transition state for the gas-phase protolysis reaction SiF(OCH3)3 + CH3OH → Si(OCH3)4 + HF, on the singlet surface by ωB97X-D3(BJ) -> Si···F separation in the bond undergoing cleavage 2.06 angstrom, Si–F Mayer BO (bond being broken) 0.47, H···O separation in the bond undergoing cleavage 1.10 angstrom, H–O Mayer BO (bond being broken) 0.61, d(Si–O) of the forming bond 1.78 angstrom, Mayer bond order of the developing silicon–oxygen bond 0.80
the reactant complex of the gas-phase ligand exchange WOF4 + SiH2Cl2 → WH(O)F3 + SiHCl2F, singlet by ωB97X-D3(BJ) -> Si–F separation for the bond created by the reaction 2.90 angstrom, Si–F Mayer BO (bond made in the reaction) 0.03
reaction of SiH3F with H2 to form SiH4 and HF in the gas phase by ωB97X-D3(BJ) -> first reactant's reacting Si–F bond length 1.61 angstrom, Mayer bond order (MBO) of the reactive Si–F bond in the first reactant 1.06, q_Hirshfeld(Si) in the first reactant 0.43 e, hydrogen-hydrogen internuclear separation in the reacting bond of the second reactant 0.76 angstrom, Mayer bond order (MBO) of the second reactant's reacting H–H bond 1.00
the transition state of the gas-phase ligand exchange SiF2(CH2CH3)2 + Zn(C2H5)2 → SiF(CH2CH3)3 + Zn(C2H5)F, singlet path by ωB97X-D3(BJ) -> Si···F separation in the bond undergoing cleavage 1.72 angstrom, Si–F Mayer BO (bond being broken) 0.81, Zn···C separation in the bond undergoing cleavage 2.02 angstrom, Zn–C Mayer BO (bond being broken) 0.72, d(Si–C) of the forming bond 2.41 angstrom, Mayer bond order of the developing silicon–carbon bond 0.37
gas-phase ligand-exchange TS for SiF3CH2CH3 + Zn(C2H5)2 → SiF2(CH2CH3)2 + Zn(C2H5)F, on the singlet surface by ωB97X-D3(BJ) -> Si···F separation in the bond undergoing cleavage 1.67 angstrom, Si–F Mayer BO (bond being broken) 0.94, Zn···C separation in the bond undergoing cleavage 2.03 angstrom, Zn–C Mayer BO (bond being broken) 0.72, d(Si–C) of the forming bond 2.40 angstrom, Mayer bond order of the developing silicon–carbon bond 0.38